Calculated properties

hybrid DFT (HSE06) predicts that the C_Ge–V_Ge pair in α-Ge (at the measured lattice, charge -3, spin 1/2, about Cs symmetry, nucleus: Ge with 4 Ge at 2.45 to 2.49 Å, 3.54 Å from the atom with the most spin, mean of 2 alike) (remark: the isotropic part lacks core polarization) has an isotropic ⁷³Ge hyperfine coupling a of -15.8 MHz and an axial ⁷³Ge hyperfine coupling b (A∥ = a + 2b) of -2.80 MHz. hybrid DFT (HSE06) gives the N_O–N_O pair in tetragonal GeO2 (charge -1, spin 1/2, about C1 symmetry, nucleus: Ge with 5 O at 1.87 to 1.93 Å and 1 N at 1.90 Å, 1.9 Å from the atom with the most spin) (remark: the isotropic part lacks core polarization) an isotropic ⁷³Ge hyperfine coupling a of 19.0 MHz and an axial ⁷³Ge hyperfine coupling b (A∥ = a + 2b) of 0.47 MHz. r²SCAN on HSE06 geometries gives Ni_Si in zinc-blende Si0.5Ge0.5 (an ordered alloy, charge +1, spin 1/2, about C3v symmetry, nucleus: Ge with 1 Ni at 2.34 Å and 3 Si at 2.39 to 2.43 Å, 2.34 Å from the atom with the most spin, mean of 3 alike) (remark: sensitive to the k-mesh; rough, as it's sensitive to the k-mesh; the isotropic part lacks core polarization) an isotropic ⁷³Ge hyperfine coupling a of -7.28 MHz and an axial ⁷³Ge hyperfine coupling b (A∥ = a + 2b) of -1.23 MHz.